At the r²SCAN on r²SCAN+rVV10 geometries level, a surface Ta atom (bonded to 3 N, and to Cl and Hf of the adsorbate; level with the adsorbate-free surface's top heavy atom; one of 2 alike) beside reacted HfCl4 (split into Cl2Hf (on Ta) and 2 × Cl (on Ta)) on bare θ-TaN(0001), ending in Ta (coverage 1.12 per nm²) (remark: the surface is metastable, as it has a lower form; other products may be lower) shows a ground-state partial charge on Ta from Bader analysis of 0.88 e and a Q_Bader of Ta (final state, incl. core-hole charge) of 0.21 e.